Simulation summary

PBEsol predicts that Zn4CdS4Se (space group R3m) (remark: without LO-TO splitting) has an ω_max(Γ) of 332 cm^-1. PBEsol predicts that Sc2InAlN4 (space group P2/m) (remark: without LO-TO splitting) has an ω_max(Γ) of 679 cm^-1. r2SCAN gives Sc2GaInN4 (space group R3m) (remark: without LO-TO splitting) an ω_max(Γ) of 694 cm^-1. HSE06 predicts that IrC (space group P63/mmc) (remark: without LO-TO splitting) has an ω_max(Γ) of 127 cm^-1. r2SCAN predicts that Zn5HgCdO7 (space group R3m) (remark: without LO-TO splitting) has an ω_max(Γ) of 592 cm^-1. PBEsol gives GaAlPSb (space group Pmc21) (remark: without LO-TO splitting) an ω_max(Γ) of 429 cm^-1. PBEsol predicts that Sc2H2O2SeS (space group Pm) (remark: without LO-TO splitting) has an ω_max(Γ) of 3087 cm^-1. PBEsol predicts that CaSF6 (space group C2) (remark: without LO-TO splitting) has an ω_max(Γ) of 813 cm^-1. r2SCAN+rVV10 gives SnO (tin monoxide) (space group Pmn21) (remark: without LO-TO splitting) an ω_max(Γ) of 528 cm^-1. PBE0-1/3 gives Cu2SiS3 (space group Cmc21) (-2% biaxial strain in the (001) plane) (remark: without LO-TO splitting) an ω_max(Γ) of 602 cm^-1. PBEsol gives stannite SnCdAg2Se4 (+4.5% biaxial strain in the (110) plane) (remark: without LO-TO splitting) an ω_max(Γ) of 212 cm^-1. N12 gives BaTa2O6 (barium metatantalate) (space group Pbam) (remark: without LO-TO splitting) an ω_max(Γ) of 842 cm^-1. GFN1-xTB (tight binding) gives hcp titanium (+0.5% uniaxial strain along [11-20]) (remark: without LO-TO splitting) an ω_max(Γ) of 306 cm^-1. PBEsol gives IrFeSrSe6 (space group P312) (remark: without LO-TO splitting) an ω_max(Γ) of 239 cm^-1. r2SCAN predicts that BaB2PbO6 (space group R-3) (+1% biaxial strain in the (10-10) plane) (remark: without LO-TO splitting) has an ω_max(Γ) of 1209 cm^-1. PBEsol predicts that WLuN3 (space group Pm) (remark: without LO-TO splitting) has an ω_max(Γ) of 910 cm^-1. rVV10 predicts that IF3 (space group Cmc21) (remark: doubtful; without LO-TO splitting) has an ω_max(Γ) of 538 cm^-1. PBEsol predicts that Li7Ni (space group Fm-3m) (remark: without LO-TO splitting) has an ω_max(Γ) of 456 cm^-1. HSE06 gives Sn2Au (space group R-3m) (+2.25% shear strain between [11-20] and [0001]) (remark: without LO-TO splitting) an ω_max(Γ) of 107 cm^-1. PBEsol predicts that Cs2HgSiSe4 (space group I-4) (remark: without LO-TO splitting) has an ω_max(Γ) of 396 cm^-1. MACE-MPA-0 (machine-learned potential) gives A15 V3Si (space group Pm-3n) (+0.8% uniaxial strain along [111]) (remark: without LO-TO splitting) an ω_max(Γ) of 304 cm^-1. r2SCAN gives Rh4As4Te3S (space group Cm) (on the lattice of Rh4As4Se3S) (remark: without LO-TO splitting) an ω_max(Γ) of 355 cm^-1. r2SCAN+D3(BJ) predicts that As2Se3 (arsenic selenide) (space group P-3m1) (remark: without LO-TO splitting) has an ω_max(Γ) of 258 cm^-1. r2SCAN gives PdCo2FeN (space group P4/mmm) (+3.38% shear strain between [110] and [001]) (remark: without LO-TO splitting) an ω_max(Γ) of 662 cm^-1. rVV10 predicts that HfSnS2Se2 (space group Cm) (-4.5% uniaxial strain along [001]) (remark: without LO-TO splitting) has an ω_max(Γ) of 306 cm^-1. PBEsol gives RuW3N4 (space group P3m1) (remark: without LO-TO splitting) an ω_max(Γ) of 739 cm^-1. PET-OMAD-S (machine-learned potential) gives Be2SnGeP4 (space group I-4) (remark: without LO-TO splitting) an ω_max(Γ) of 608 cm^-1. PBEsol predicts that Al3Mg3Sb3SO2 (space group Cm) (remark: doubtful: the cell's symmetry or starting geometry may have kept it from a lower structure; without LO-TO splitting) has an ω_max(Γ) of 602 cm^-1. PBEsol predicts that Li2Sr2AsPO8 (space group Amm2) (remark: without LO-TO splitting) has an ω_max(Γ) of 1039 cm^-1. r2SCAN gives TiSrSi2O7 (space group Cmcm) (remark: without LO-TO splitting) an ω_max(Γ) of 1251 cm^-1. GFN1-xTB (tight binding) gives Si5Ge3Sn2 (space group R3m) (remark: without LO-TO splitting) an ω_max(Γ) of 404 cm^-1. PBEsol gives AgCo3Ru2 (space group P4/mmm) (remark: doubtful; without LO-TO splitting) an ω_max(Γ) of 266 cm^-1.